Al0.375Ga0.625As/Zn0.375Mg0.625S on Ge(110) / HSE06+SOC / VBO (Al₀.₃₇₅Ga₀.₆₂₅As − Zn₀.₃₇₅Mg₀.₆₂₅S) 2.014 eV / calculated energy gap of Al₀.₃₇₅Ga₀.₆₂₅As 1.813 eV / calculated energy gap of Zn₀.₃₇₅Mg₀.₆₂₅S 3.757 eV
I4/m Nb5Se4(110) on P4/mmm TiAl(001) / r2SCAN+rVV10 / W_sep 2.83 J/m² / shortest distance across the interface 2.51 Å / contact potential across the interface -0.96 eV
junction between InGaAs (In content 81.25%) and In₀.₉₃₇₅Ga₀.₀₆₂₅As₀.₃₁₂₅P₀.₆₈₇₅, (001) orientation, at the in-plane lattice constant of InP / HSE06+SOC / CBO (In₀.₉₃₇₅Ga₀.₀₆₂₅As₀.₃₁₂₅P₀.₆₈₇₅ − In₀.₈₁₂₅Ga₀.₁₈₇₅As) 0.280 eV / VBO (In₀.₈₁₂₅Ga₀.₁₈₇₅As − In₀.₉₃₇₅Ga₀.₀₆₂₅As₀.₃₁₂₅P₀.₆₈₇₅) 0.336 eV / calculated energy gap of In₀.₈₁₂₅Ga₀.₁₈₇₅As 0.421 eV / calculated energy gap of In₀.₉₃₇₅Ga₀.₀₆₂₅As₀.₃₁₂₅P₀.₆₈₇₅ 1.038 eV
Ta₃In gate on a-Al₂O₃ / r²SCAN (remark: a learned potential made the glass; this method failed a lab check: effective work function on HfO₂) / effective workfunction Φ_eff 4.098 eV
monoclinic LaTaO₄(001)/cubic Dy₂O₃(110) heterostructure / r2SCAN+rVV10 with HSE06 band edges (remark: 4f levels left out) / VBO (LaTaO₄ − Dy₂O₃) 0.58 eV / CBO (LaTaO₄ − Dy₂O₃) 0.09 eV
Si(110) contacted by CoSi, with Te segregation / r2SCAN with HSE06 band edges (remark: this method failed its lab check) / Schottky barrier height for electrons 0.28 eV / Schottky barrier height for holes 0.84 eV
4H-SiC(0001̄) contacted by WC / r²SCAN / areal energy density of the interface 3.00 J/m²
film of trigonal ZrTe₂(0001) on orthorhombic LaYO₃(110) / r2SCAN+rVV10 with HSE06 band edges (remark: this method failed a lab check: a barrier's change between two metals on one substrate) / Schottky barrier height for electrons 5.25 eV / Schottky barrier height for holes 1.10 eV
Si(111) contacted by IrSi, with Sn segregation / r2SCAN with HSE06 band edges (remark: this method failed its lab check) / Schottky barrier height for electrons 0.72 eV / Schottky barrier height for holes 0.40 eV
bismuth occupying the germanium site at the interface of GaAs grown on (001)-oriented germanium, 1.55×10¹⁴ per cm² / HSE06 / energy on the substitutional site in the interior of Ge relative to the main interface site 0.06 eV / substitutional impurity energy in the third atomic plane of germanium, referenced to the principal interface site 0.02 eV / energy difference ΔE for Ge-site substitution in the first Ge atomic layer, measured from the main interface site 0.00 eV
tetragonal PdSe(001)/PbFCl-type CaHBr(001) heterostructure / r2SCAN+rVV10 with HSE06 band edges / VBO (PdSe − CaHBr) 2.30 eV / CBO (PdSe − CaHBr) -1.94 eV
CdZnTe₂(001) contacted by NbIr / r²SCAN / areal energy density of the interface 1.12 J/m²